First-principles data

| Compound | Symmetry | System | Theory | Remark | Result |
|---|---|---|---|---|---|
| gas-phase e⁻ + PH<sub>2</sub>(hmds) → [PH<sub>2</sub>]⁺ + hmds + 2 e⁻ (dissociative electron-impact ionization) | - | hmds: bis(trimethylsilyl)amido | B2GP-PLYP-D3(BJ)//ωB97X-D3(BJ) | not checked against measurements | 0 K thermochemical threshold energy 13.21 eV |
| SiO2 | P3121 | cleavage on the (01-11) plane, α-quartz structure, with a stepped cut in a cell of 7.31 × 9.83 Å at 110° | r2SCAN | not checked against measurements; the slab may have begun to change phase, so it may depend on the thickness; the clean faces are a reconstruction, which may need heat to form; may depend on the slab's thickness; the indices depend on the axes' setting, which may be turned 180° about c from the usual one | work of cleavage into two relaxed surfaces with the energetically most favourable structure found at the r2SCAN level 2.29 J m-2 |
| cubic ZrN | Fm-3m | molybdenum atoms randomly occupying zirconium lattice sites, Zr-site fraction 6%, overall site fraction 2.9/100, no phonons, direction-averaged | PBEsol + Kubo-Greenwood | - | ρ<sub>res</sub> 25.6 μΩ cm; residual resistivity per unit defect concentration 8.9 μΩ cm per % of sites |
| amorphous ternary oxide containing gallium and zinc in a mole ratio of 1 to 2 | - | O atom (of a hydroxyl; neighbours Ga at 1.91 Å (which has 4 O), Zn at 2.06 Å (4 O), Zn at 2.15 Å (4 O); H at 0.980 Å; 0.98 Å from the defect) at interstitial H (charge -1; as a hydroxyl; nearest metals Ga at 2.4 Å, Zn at 2.4 Å, Zn at 2.5 Å, Zn at 2.6 Å and Zn at 2.7 Å) | HSE06 on r2SCAN geometries | such values missed their lab check; a learned potential made the glass; metals trap two of the electrons, and in HSE06 such forms are almost never as stable as charge +1 | C_Q (e²qQ/h) of ¹⁷O -5.39 MHz; asymmetry parameter η of the electric field gradient tensor 0.88 |
| V_Si near the interface of HfO<sub>2</sub>/SiO<sub>2</sub> on Si(110) | - | on the Si side, 2.8 Å from interface 1 (SiO<sub>2</sub> on the top (110) face of Si), site with 4 Si nearest neighbors | HSE06 | one site in one model; one charge is only metastable; this method missed its lab check; includes rebonding | unrelaxed charge transition level (-2 → -1, initial-state geometry) with respect to the valence band top of Si 0.75 eV; reorganization energy in the final charge state, q = -2 → -1 0.42 eV; mass-weighted structural difference between the equilibrium geometries in charge states -1 and -2 17.8 amu^½ Å |
| cubic TiN | Fm-3m | Hf diffusion by exchange with a vacancy, replacing titanium, with a titanium-site vacancy as its partner | r2SCAN | - | hafnium Bader net charge in the minimum-energy state 2.21 e; μ(Hf) in the lowest-energy state 0 μB; relaxation volume in the lowest-energy state 2.0 Å3; shortest Hf-N distance in the lowest-energy state 2.12 Å |
| dissociation of adsorbed HI into adsorbed H and I on Mo(110) with 2.9 preadsorbed (CH<sub>3</sub>)<sub>3</sub>CN per nm² | - | slab cell with a surface area of 1.75 nm² | r2SCAN+rVV10//rev-vdW-DF2 | the same calculation in rev-vdW-DF2 missed its lab check on clean surfaces' barriers; the saddle is mainly another motion than the bond's breaking | forward activation barrier from the adsorbed reactant 0.12 eV; transition-state energy relative to the separately adsorbed products 2.99 eV |
| H-covered Si0.25Ge0.75(001)-2×1, strained to the lattice of Si (−3.0%) | - | reaction H* + H* → H2(g) (recombinative desorption) at neighbouring atoms of two dimers in one row (Si-H and Si-H), A<sub>cell</sub> = 2.36 nm² | rev-vdW-DF2//r2SCAN+rVV10 | not checked against measurements; one random arrangement of the alloy | reaction energy to the separated products 2.27 eV; reaction energy to the adsorbed products, before desorption 2.20 eV; volatile by-product desorption energy 0.07 eV |
| cubic AlP | F-43m | shear plane (111), shear direction [11-2], remaining stresses zero | r2SCAN | - | shear force per unit deformed area at 21% shear strain 5.91 GPa; shear force per unit deformed area at 24.5% shear strain 6.45 GPa; shear force per unit deformed area at 28% shear strain 6.94 GPa; shear force per unit deformed area at 31.5% shear strain 7.38 GPa; shear force per unit deformed area at 35% shear strain 7.74 GPa; shear force per unit deformed area at 38.5% shear strain 7.96 GPa |
| dissociation of adsorbed RhCl(CO)<sub>2</sub> into adsorbed Rh(CO)<sub>2</sub> and Cl on H-precovered Rh(211) (11.2 H atoms per nm²) | - | slab cell with a surface area of 1.07 nm² | harmonic transition-state theory on RPBE//rev-vdW-DF2 | the barrier may be too high, as the path starts above the reactants' lowest state; may be too fast, as any rise to the separated fragments isn't counted | log₁₀ of the forward rate constant k<sub>f</sub> (s⁻¹) at 200 °C 9.1; log₁₀ of the forward rate constant k<sub>f</sub> (s⁻¹) at 300 °C 9.8; log₁₀ of the forward rate constant k<sub>f</sub> (s⁻¹) at 400 °C 10.2 |
| SiH4 adsorbed on Co/Si-terminated CoSi(100) precovered with 3.4 CO per nm² | - | 1.17 nm² cell | rev-vdW-DF2 | it may split as it lands | adsorbate net charge from Bader charge analysis -0.12 e; work function change upon adsorption, ΔΦ -0.19 eV; ω<sub>max</sub> of the adsorbate (harmonic) 2164 cm^-1 |
| β-Si<sub>3</sub>N<sub>4</sub>(0001) functionalized with NH<sub>2</sub> at 6.0/nm² and NH at 6.0/nm² | - | band of the antisymmetric Si-N stretch of NH bonded to two Si (the higher in wavenumber of 2 such; one mode per cell) at the reacting site after the step N-H* + Si(nPr)Cl3 → N-Si(nPr)Cl2* + HCl, 1.5 nm² per periodic cell | PBEsol | not checked against measurements; the product may have lower forms; rough, from few k-points | in-plane infrared intensity I<sub>x</sub> + I<sub>y</sub> per cell 46 km/mol |
| Re diffusion along the coincidence interface of Mo(001) with TiN(001) | - | surface cell ratio 8:9, misorientation 45°, ε1 = -0.7% and ε2 = -0.7% in TiN | RPBE | the same calculation in r2SCAN missed its lab check; an idealized interface | E<sub>m</sub> of the substitutional Re–Mo vacancy pair along [010] 2.20 eV; E<sub>m</sub> of the substitutional Re–Mo vacancy pair along [-100] 2.20 eV; migration energy of the Re interstitial or interstitialcy along [010] 2.20 eV; migration energy of the Re interstitial or interstitialcy along [-100] 2.20 eV |
| one Ca atom on a free-standing pristine ZrS<sub>2</sub> monolayer with the octahedral 1T structure | - | as adsorbed, periodic sheet model with 48 atoms | HSE06+rVV10 on r2SCAN+rVV10 geometries | the spin state depends on the k-mesh | HOMO energy referenced to vacuum at the atom-bearing face -4.22 eV; lowest unoccupied level relative to vacuum on the atom side -3.96 eV |
| reaction 2 Ni(acac)2(g) + 7 AlH3(N(CH3)3)(g) → Ni2Al3(s) + 4 AlH2(acac)(g) + 7 N(CH3)3(g) + 13/2 H2(g) | - | acac: acetylacetonate | ωB97M(2) with measured sublimation enthalpies and rev-vdW-DF2's formation energy of the solid | the same calculation in ωB97M-V missed its lab check | Δ<sub>r</sub>H(298 K) -6.92 eV |
| Sn_4/θ-TaN(0001) with 1 ML NH occupying the next N sites | - | energetically preferred 3D or upright adsorption geometry | PBEsol | an idealized termination | minimum Sn-Sn interatomic distance in the cluster 2.79 Å; d<sub>min</sub> to surface N 2.32 Å; Bader charge transfer from the cluster to the support (positive when the cluster loses electrons) 0.13 e; cluster net spin magnetic moment from Hirshfeld analysis 0.0 μB; adhesion energy from a single-point free-cluster reference at the supported geometry (positive if bound) 0.78 eV |
| (Ca, Ti) co-doped layered hexagonal AlN with 16.7% Ca and 16.7% Ti on the cation sites, layers held flat | - | epitaxially strained to the (0001) plane of the wurtzite phase at -1% biaxial strain, single Al<sub>32</sub>Ca<sub>8</sub>Ti<sub>8</sub>N<sub>48</sub> SQS | r2SCAN+rVV10 | not checked against measurements | energy relative to the wurtzite film 403.9 meV per formula unit |
| solution-phase reaction [WO<sub>3</sub>(OH)]⁻ + C<sub>2</sub>H<sub>6</sub>O<sub>2</sub> ⇌ [WO<sub>2</sub>(C<sub>2</sub>H<sub>4</sub>O<sub>2</sub>)(OH)(H<sub>2</sub>O)]⁻ in water | - | ligand, in any protonation state: ethylene glycol | ωB97M-V/SMD//B3LYP-D4 with 12 explicit outer waters | not checked against measurements, and ωB97M-V/SMD's mean absolute error on binding constants is 2.5 log units | logarithmic equilibrium constant log K at 25 °C 4.2; standard reaction Gibbs energy at 25 °C -24.0 kJ/mol |
| GaN | - | interstitial Rh atom, charge +2, spin 1/2, about Cs symmetry, nucleus: Ga with 4 N at 1.93 to 2.01 Å, 4.14 Å from the atom with the most spin, mean of 2 alike | PBEsol on HSE06 geometries | - | e²qQ/h for ⁶⁹Ga 25.6 MHz; spin-up minus spin-down electron count in the atom's Voronoi cell 0.004 electrons |
| (0001)-oriented wurtzite-phase ZnO, surface-hydroxylated to 5.6 bridging OH groups/nm² | - | surface O atom (bonded to H and 2 Zn; 0.1 Å above the adsorbate-free surface's top heavy atom; one of 2 alike) beside the adsorbed product of the step O-H* + Sn(tBu)(NMe2)3 → O-Sn(tBu)(NMe2)2* + HNMe2, surface coverage 0.92 nm⁻² | r2SCAN on r2SCAN+rVV10 geometries | the slab has an unscreened polarization field; the product may have lower forms | net Bader charge of the oxygen atom in the ground state -1.27 e; O Bader charge (core-hole state, incl. hole charge) -0.81 e |
| InP | F-43m | ordered alloy formed by replacing 1 out of every 8 P atoms with As, F-43m In<sub>8</sub>P<sub>7</sub>As cell, zero net charge, (111)[11-2] shear deformation with all other strains free to relax | r2SCAN | - | volumetric strain at a shear strain of 1.4% 0.0 %; volumetric strain at a shear strain of 3.5% 0.0 %; volumetric strain at a shear strain of 7% -0.1 %; volumetric strain at a shear strain of 10.5% -0.3 %; volumetric strain at a shear strain of 14% -0.6 %; volumetric strain at a shear strain of 17.5% -1.0 % |
| first transition state in the aqueous cleavage of the Si-O bond of Si(OH)3-OAl(OH)2(H2O) (a cluster model of a silicate of Al) by H3PO4 | - | 3 further explicit waters, etchant at 1 mol/L, associative path; at this point: Si-O forms and H transfer | ωB97M-V/SMD//B3LYP-D4 | - | bond order (Wiberg) of the Si–O linkage to the departing fragment 0.65; IAO-derived charge of the silicon center 1.87 e; IAO charge on the leaving O -0.96 e; Wiberg bond index (WBI) for the incipient Si–O bond 0.46 |
| amorphous ternary oxide containing indium and zinc in a mole ratio of 1 to 2 | - | Zn atom (bonded to 5 O; 3.92 Å from the defect) at interstitial H (charge -1; as H on metal; nearest metals Zn at 1.6 Å, In at 1.9 Å, Zn at 2.1 Å, Zn at 2.6 Å and Zn at 3.2 Å) | r2SCAN | such values missed their lab check; a learned potential made the glass; usually not the lowest form at this charge | C_Q(⁶⁷Zn) -11.7 MHz; asymmetry parameter η of the electric field gradient tensor 0.48 |
| 4H-SiC | P6<sub>3</sub>mc | S substitutional on C adjacent to an interstitial O atom, 4H polytype, charge +1, spin 1/2, on the quasi-cubic site of C, about C1 symmetry, nucleus: S with 4 Si at 2.17 to 2.30 Å, part of the defect, 5.59 Å from the atom with the most spin | r2SCAN on HSE06 geometries | this charge is never the stable one; the isotropic part lacks core polarization | isotropic ³³S hyperfine constant 0.63 MHz; ³³S anisotropic hf interaction constant b (A<sub>parallel</sub> = a<sub>iso</sub> + 2b) 0.14 MHz |
| Ni(NO)* on Al-terminated NiAl(100) | - | - | r2SCAN+rVV10//rev-vdW-DF2 | the same calculation in rev-vdW-DF2 missed its lab check; some starts fell apart, so it may be short-lived | formation energy taking Ni(s), NH<sub>3</sub>(g), H<sub>2</sub>O(g) and H<sub>2</sub>(g) as the reference states 1.70 eV |
| bilayer of BiTeI (Te-Bi-I from the bottom) on BiTeI (I-Bi-Te from the bottom) midway between AcB CaB and AcB AbC stacking | - | bottom-up stacking notation, uppercase anions | LDA | not checked against measurements | energy relative to AcB CaB stacking 36.59 meV per unit cell; d<sub>int</sub> (distance between the layers' facing atomic planes) 3.052 Å |
| reaction Ti(N(CH3)2)Cl2* → Ti(N(CH3)2)Cl* + Cl* on Si-terminated C49-TiSi2(021) (axes a < c < b) | - | - | rev-vdW-DF2 | this method missed its lab check | forward activation barrier from the adsorbed reactant 0.13 eV |
| substitutional N on an O site near the amorphous HfO<sub>2</sub>/amorphous InGaZn<sub>4</sub>O<sub>7</sub> interface | - | d = 2.8 Å from interface 2 into a-HfO<sub>2</sub>, first shell 3 Hf / 1 Zn | HSE06 | one site in one model; includes a wider rearrangement of the stack; not converged with the cell's size; this method missed its lab check | trap energy E<sub>T</sub> − E<sub>V</sub> for the +5/+2 transition, with respect to the a-InGaZn<sub>4</sub>O<sub>7</sub> valence band 1.87 eV; thermodynamic transition level (+5/+2), energy below the conduction band minimum of amorphous InGaZn<sub>4</sub>O<sub>7</sub> 0.60 eV; trap energy E<sub>T</sub> − E<sub>V</sub> for the +5/+2 transition, with respect to the a-HfO<sub>2</sub> valence band 1.81 eV; thermodynamic transition level (+5/+2), energy below the conduction band minimum of amorphous HfO<sub>2</sub> 3.75 eV; trap energy E<sub>T</sub> − E<sub>V</sub> for the +2/+1 transition, with respect to the a-InGaZn<sub>4</sub>O<sub>7</sub> valence band 1.95 eV; thermodynamic transition level (+2/+1), energy below the conduction band minimum of amorphous InGaZn<sub>4</sub>O<sub>7</sub> 0.52 eV |
| tetragonal ZrO<sub>2</sub> | P4<sub>2</sub>/nmc | cleavage fracture on (100) planes, tetragonal polymorph, symmetric Zr+O termination, cut at an interlayer spacing of 1.80 Å | r2SCAN+rVV10 on r2SCAN geometries | not checked against measurements | unrelaxed work of separation (both surfaces combined) 5.08 J m-2; critical stress σ<sub>c</sub> for rigid cleavage, estimated at the r²SCAN peak-stress opening 34.7 GPa |
| the aqueous reaction Cl2 + Si2H6 → SiH3Cl + SiH3Cl | - | undissociated molecules at 1 mol/L in pure water, no explicit solvent | LC-ωPBE-D3(BJ)/SMD//B3LYP-D4 | checked against only a few measurements | Gibbs free energy of reaction at 25 °C -357.1 kJ/mol |
| decomposition of SiH<sub>2</sub>Cl<sub>2</sub>* to SiHCl<sub>2</sub>* + H* over silicon-terminated Mo<sub>3</sub>Si(110) with preadsorbed fluorine (14.8 atoms/nm²) | - | slab cell with a surface area of 1.35 nm² | r2SCAN+rVV10//rev-vdW-DF2 | the same calculation in rev-vdW-DF2 missed its lab check on clean surfaces' barriers; the surface itself rearranges; the layer rearranges into a lower form than its reference; it may split as it lands; the layer has a lower arrangement that the search missed; counts from the reactant's rearranged layer; may include a further rebuilding of the surface | forward activation barrier from the adsorbed reactant 1.34 eV |
| reaction Si2H6* → 2 SiH3* on Si-terminated tetragonal MoSi2(112) precovered with 1.8 C6H6 per nm² | - | slab cell with a surface area of 1.65 nm² | RPBE//rev-vdW-DF2 | the clean surface's cell may differ in width | ΔΔE_TS (covered − clean, each vs. gas phase) 0.57 eV |